Computed values

Compound	Space group	Case	Method	Remark	Result
zirconium iron tin carbide Zr2Fe4SnC	P4/mmm	fixed Ti2Fe4SnC cell	WC	doubtful	density of states within about 0.2 eV of the Fermi level 0.309 states/eV per atom
EuGe2-type barium silicide	-	at 2 GPa	revPBE	-	density of states within about 0.2 eV of the Fermi level 0.390 states/eV per atom
tantalum titanium vanadium silicide TaTi2VSi4	Pmmm	-	r²SCAN	-	density of states within about 0.2 eV of the Fermi level 0.489 states/eV per atom
AlB4As5	R3m	-	PBE	-	density of states within about 0.2 eV of the Fermi level 0.060 states/eV per atom
lead tin ruthenium oxide Pb2SnRuO6	P4/mmm	at 9 GPa	PBEsol	-	density of states within about 0.2 eV of the Fermi level 0.344 states/eV per atom; spin polarisation near the Fermi level 12.91 %
intermetallic IrPt2NiAl4	Pmm2	-	WC	-	density of states within about 0.2 eV of the Fermi level 0.336 states/eV per atom
half-Heusler MgCuSb	F-43m	-	PBE	-	density of states within about 0.2 eV of the Fermi level 0.155 states/eV per atom; mean Fermi velocity 6.652 10⁵ m/s; shear modulus (Hill average) 36.07 GPa; Young's modulus (Hill average) 91.71 GPa; elastic constant C11 102.8 GPa; elastic constant C12 48.96 GPa
Ti2Zr2Si3Ge	Pm	+0.75% shear deformation between [100] and [001]	PBEsol	-	density of states within about 0.2 eV of the Fermi level 0.286 states/eV per atom; energy relative to the unstrained cell 0.283 meV/atom; shear stress 0.715 GPa
Si3CGe2	Imm2	-2% strain applied along the [010] axis	GFN1-xTB (tight binding)	-	density of states within about 0.2 eV of the Fermi level 0.054 states/eV per atom; energy relative to the unstrained cell 3.584 meV/atom; uniaxial stress, positive in tension -3.166 GPa
In3Pb	Cmmm	on the lattice of In3Ga	PBEsol	-	density of states within about 0.2 eV of the Fermi level 0.415 states/eV per atom; mean Fermi velocity 11.46 10⁵ m/s
NbSi2C3	I-4m2	-	r²SCAN	-	density of states within about 0.2 eV of the Fermi level 0.445 states/eV per atom
barium lanthanum niobium oxide Ba2LaNbO6	P4/mmm	at 7.5 GPa	PBEsol	-	density of states within about 0.2 eV of the Fermi level 0.178 states/eV per atom
vanadium titanium oxide VTiO3	Pm-3m	at 4 GPa	LDA	-	density of states within about 0.2 eV of the Fermi level 0.770 states/eV per atom; spin polarisation near the Fermi level 97.88 %; largest spin moment on one atom 3.075 μB
Pt3TeSe5	P3m1	+4.5% biaxial strain in the (0001) plane	vdW-DF-cx	doubtful: the average over energy may be far from the value at the Fermi level itself, and can even change the other way	density of states within about 0.2 eV of the Fermi level 0.299 states/eV per atom
LuAuSn	F-43m	-	PBE	-	density of states within about 0.2 eV of the Fermi level 0.080 states/eV per atom
Ru3Hf3As2P	P-6	ε_biax = -1.5% in the (11-20) plane	PBE	-	density of states within about 0.2 eV of the Fermi level 0.552 states/eV per atom
half-Heusler NiErSb	-	ε_biax = -2.25% in the (001) plane	r²SCAN	doubtful	density of states within about 0.2 eV of the Fermi level 0.278 states/eV per atom; spin polarisation near the Fermi level -81.33 %
cadmium zinc oxide Cd3Zn2O5	R-3m	-	PBEsol	-	density of states within about 0.2 eV of the Fermi level 0.020 states/eV per atom
lead silicide PbSi3	Fmm2	-	PBEsol	doubtful	density of states within about 0.2 eV of the Fermi level 0.074 states/eV per atom
yttrium monosulphide (YS)	Fm-3m	fixed LaS cell	r²SCAN	-	density of states within about 0.2 eV of the Fermi level 0.539 states/eV per atom; mean Fermi velocity 7.605 10⁵ m/s
Si2GeSn	P3m1	-	PBE	-	density of states within about 0.2 eV of the Fermi level 0.029 states/eV per atom
PbLi2PSb	P4mm	-	LDA	doubtful	density of states within about 0.2 eV of the Fermi level 0.365 states/eV per atom
strontium molybdenum chromium oxide Sr2MoCrO6	P4/mmm	ε_biax = +2% in the (001) plane	LDA	not the ground state	density of states within about 0.2 eV of the Fermi level 0.378 states/eV per atom; spin polarisation near the Fermi level 26.44 %; largest spin moment on one atom 2.103 μB; mean in-plane stress, positive in tension 7.375 GPa
intermetallic FeCo3	P4/mmm	ε_biax = -1% in the (001) plane	PBEsol	-	density of states within about 0.2 eV of the Fermi level 1.069 states/eV per atom; mean Fermi velocity 3.232 10⁵ m/s; spin polarisation near the Fermi level -58.11 %; largest spin moment on one atom 2.399 μB; energy relative to the unstrained cell 1.987 meV/atom; mean in-plane stress, positive in tension -3.001 GPa